When tetragonal HfZrAg [I4mm] is calculated with GGA-PBEsol, the elastic stiffness constant C13 is 104.7 GPa, the elastic stiffness constant C33 is 151.8 GPa, the elastic stiffness constant C44 is 74.15 GPa, the intraband plasma frequency ωp (isotropic average) is 3.837 eV, the in-plane Drude plasma frequency is 3.634 eV and the Drude plasma energy ħω_p along the c axis is 4.213 eV. When trigonal CsK₂Br₃ [P3̄m1] is calculated with N12, the elastic stiffness constant C13 is 9.09 GPa, the elastic stiffness constant C33 is 18.84 GPa, the elastic stiffness constant C44 is 9.39 GPa, the Voigt-Reuss-Hill Poisson ratio ν_VRH is 0.266, the longitudinal wave speed cL in a polycrystal is 2.606 km s⁻¹ and the S-wave velocity of the polycrystalline material is 1.471 km s⁻¹. When tetragonal Zr₂PdAu [P4/mmm] is calculated with GGA-PBEsol, the elastic stiffness constant C13 is 146.1 GPa, the elastic stiffness constant C33 is 220.9 GPa, the elastic stiffness constant C44 is 75.76 GPa, the intraband plasma frequency ωp (isotropic average) is 6.687 eV, the in-plane Drude plasma frequency is 6.811 eV and the Drude plasma energy ħω_p along the c axis is 6.432 eV. We ran HSEsol on rhombohedral MgCdZnTe₃ [R3m] and found that its elastic stiffness constant C13 is 29.10 GPa, its elastic stiffness constant C33 is 80.10 GPa, its elastic stiffness constant C44 is 13.25 GPa, its Voigt-Reuss-Hill Poisson ratio ν_VRH is 0.336, its longitudinal wave speed cL in a polycrystal is 3.575 km s⁻¹ and its S-wave velocity of the polycrystalline material is 1.777 km s⁻¹. We ran DFT-LDA on Mg3SeTe2 [I-4m2] and found that its elastic stiffness constant C13 is 38.11 GPa, its elastic stiffness constant C33 is 51.25 GPa, its elastic stiffness constant C44 is 18.47 GPa, its Voigt-Reuss-Hill Poisson ratio ν_VRH is 0.360, its longitudinal wave speed cL in a polycrystal is 4.070 km s⁻¹ and its S-wave velocity of the polycrystalline material is 1.902 km s⁻¹. We ran GGA-PBEsol on tetragonal Cd₂GeSiP₄ [I4̄] and found that its elastic stiffness constant C13 is 62.17 GPa, its elastic stiffness constant C33 is 103.3 GPa, its elastic stiffness constant C44 is 51.66 GPa, its Voigt-Reuss-Hill Poisson ratio ν_VRH is 0.287, its longitudinal wave speed cL in a polycrystal is 5.460 km s⁻¹ and its S-wave velocity of the polycrystalline material is 2.982 km s⁻¹. When tetragonal calcium disulphide [I4/mcm] is calculated with GGA-PBEsol, the elastic stiffness constant C13 is 26.08 GPa, the elastic stiffness constant C33 is 107.2 GPa, the elastic stiffness constant C44 is 34.81 GPa, the Voigt-Reuss-Hill Poisson ratio ν_VRH is 0.241, the longitudinal wave speed cL in a polycrystal is 6.279 km s⁻¹ and the S-wave velocity of the polycrystalline material is 3.667 km s⁻¹. When TaCuGa2 [P4/mmm] is calculated with HSE06 hybrid DFT, the elastic stiffness constant C13 is 102.5 GPa, the elastic stiffness constant C33 is 271.1 GPa, the elastic stiffness constant C44 is 85.42 GPa, the Voigt-Reuss-Hill Poisson ratio ν_VRH is 0.264, the longitudinal wave speed cL in a polycrystal is 4.988 km s⁻¹ and the S-wave velocity of the polycrystalline material is 2.825 km s⁻¹. When tetragonal WPt₂Ni [I4/mmm] is calculated with GGA-PBEsol, the elastic stiffness constant C13 is 246.6 GPa, the elastic stiffness constant C33 is 440.5 GPa, the elastic stiffness constant C44 is 169.1 GPa, the intraband plasma frequency ωp (isotropic average) is 4.237 eV, the in-plane Drude plasma frequency is 4.655 eV and the Drude plasma energy ħω_p along the c axis is 3.244 eV. We ran rVV10 on Na2PtI6 [R-3] and found that its elastic stiffness constant C13 is 13.41 GPa, its elastic stiffness constant C33 is 25.10 GPa, its elastic stiffness constant C44 is 10.16 GPa and its Voigt-Reuss-Hill Poisson ratio ν_VRH is 0.308. When rhombohedral MgHg₂ZnS₄ [R3m] is calculated with GGA-PBEsol, the elastic stiffness constant C13 is 44.91 GPa, the elastic stiffness constant C33 is 103.8 GPa, the elastic stiffness constant C44 is 15.94 GPa, the Voigt-Reuss-Hill Poisson ratio ν_VRH is 0.365, the longitudinal wave speed cL in a polycrystal is 3.949 km s⁻¹ and the S-wave velocity of the polycrystalline material is 1.819 km s⁻¹. When Ti2MoAl [P4/mmm] is calculated with GGA-PBEsol, the elastic stiffness constant C13 is 99.52 GPa, the elastic stiffness constant C33 is 214.1 GPa, the elastic stiffness constant C44 is 54.93 GPa, the Voigt-Reuss-Hill Poisson ratio ν_VRH is 0.309, the longitudinal wave speed cL in a polycrystal is 6.320 km s⁻¹ and the S-wave velocity of the polycrystalline material is 3.320 km s⁻¹. When tetragonal Na₂InAlSe₄ [I4̄] is calculated with GGA-PBEsol, the elastic stiffness constant C13 is 25.06 GPa, the elastic stiffness constant C33 is 21.79 GPa, the elastic stiffness constant C44 is 14.47 GPa, the Voigt-Reuss-Hill Poisson ratio ν_VRH is 0.362, the longitudinal wave speed cL in a polycrystal is 3.129 km s⁻¹ and the S-wave velocity of the polycrystalline material is 1.453 km s⁻¹. When trigonal InGa₃Al₂P₆ [P3m1] is calculated with GGA-PBEsol, the elastic stiffness constant C13 is 39.61 GPa, the elastic stiffness constant C33 is 175.4 GPa, the elastic stiffness constant C44 is 36.32 GPa, the Voigt-Reuss-Hill Poisson ratio ν_VRH is 0.267, the empirically estimated Vickers hardness is 6.775 GPa and the longitudinal wave speed cL in a polycrystal is 6.173 km s⁻¹. When CsRbMg2Sb2 [P4mm] is calculated with GGA-PBEsol, the elastic stiffness constant C13 is 12.02 GPa, the elastic stiffness constant C33 is 26.40 GPa, the elastic stiffness constant C44 is 8.40 GPa, the Voigt-Reuss-Hill Poisson ratio ν_VRH is 0.241, the longitudinal wave speed cL in a polycrystal is 3.011 km s⁻¹ and the S-wave velocity of the polycrystalline material is 1.758 km s⁻¹. We ran rVV10 on trigonal Pb₂MgI₆ [P3̄1m] and found that its elastic stiffness constant C13 is 10.62 GPa, its elastic stiffness constant C33 is 23.05 GPa, its elastic stiffness constant C44 is 5.87 GPa and its Voigt-Reuss-Hill Poisson ratio ν_VRH is 0.312.